Computed values

crystal & symmetry & functional & remark & result & experimental value \\
\hline
RbOsOF4 & C2/m & r²SCAN+rVV10 & - & cell volume per atom 14.6 Å3/atom & - \\
La3SbSe3 & P4/nmm & r²SCAN+rVV10 & - & crystallographic density D$_{x}$ 6.47 g/cc; energy relative to competing phases 62 meV/atom; E$_{coh}$ per atom 5.43 eV per atom; DOS at the Fermi level 0.40 per eV per atom & - \\
ErCo2B2 & I4/mmm & DFT (PBE) & 4f levels left out & theoretical bandgap energy 0.00 eV & - \\
cubic perovskite BaSiO$_{3}$ & - & PBE0 & - & ΔH$_{f}$ -2.58 eV per atom & BaSiO3 (P212121): formation enthalpy -1623.6 kJ/mol (298 K) \\